DFT results

α-Al2O3 in R-3c, rhombohedral, Au in an interstitial position, charge 0, spin 1/2, about C1 symmetry, nucleus: Au with 3 O at 2.13 to 2.23 Å and 4 Al at 2.28 to 2.41 Å, part of the defect and with the most spin | PBEsol on HSE06 geometries (remark: transition-metal guests' couplings missed their lab check; this charge is never the stable one) | ¹⁹⁷Au Fermi contact term a_iso: 1706 MHz | ¹⁹⁷Au anisotropic hyperfine coupling b (A_∥ = a + 2b): 1.46 MHz